First-principles data

## Ag2CuSb (space group Pmn21), (100) surface, 9.2 Å film
PBE+D4 results
density of electronic states g(E) within roughly 0.2 eV on either side of the Fermi level: 0.183 states/eV per atom

## 1T-platinum(IV) selenide, 2D sheet, 3 ML
PBE+D3(BJ) results
remark: doubtful
density of electronic states g(E) within roughly 0.2 eV on either side of the Fermi level: 0.179 states/eV per atom